{"formula": "fluorite-type AuAl2", "case": "at 5 GPa", "xc": "r2SCAN", "calculated band gap [eV]": 0.0, "experiment": "AuAl2 (Fm-3m) at ambient pressure: band gap 0 eV (a metal, no gap)"}
{"formula": "GeSiO4", "sg": "P21", "case": "-3.6% biaxial strain in the (100) plane, other dimensions held", "xc": "PBE+D3", "calculated band gap [eV]": 4.0}
{"formula": "Ga6Te3SeS2", "case": "two-dimensional structure", "xc": "HSE06@PBE", "calculated band gap [eV]": 2.1}
{"formula": "HfSnGeSiO8", "sg": "Pmmm, #47", "xc": "HSE06", "calculated band gap [eV]": 3.2}
{"formula": "Ti2Nb2VN5", "sg": "I4mm, #107", "case": "+2% biaxial strain in the (100) plane, other dimensions held", "xc": "SCAN", "calculated band gap [eV]": 0.0}
{"formula": "TaSi5Ge6", "sg": "P-4m2, #115", "case": "at 4 GPa", "xc": "GFN1-xTB (tight binding)", "calculated band gap [eV]": 0.0}
{"formula": "CuGaO2", "sg": "Cmc2_1, #36", "case": "at 10 GPa", "xc": "LDA", "calculated band gap [eV]": 0.0, "experiment": "CuGaO2 (phase not stated) at ambient pressure: optical gap 3.6 eV (direct absorption edge, at F and L points)"}
{"formula": "Ta2WMo2C5", "sg": "P3m1, #156", "case": "+3% biaxial strain in the (0001) plane, other dimensions held", "xc": "PBEsol", "calculated band gap [eV]": 0.0}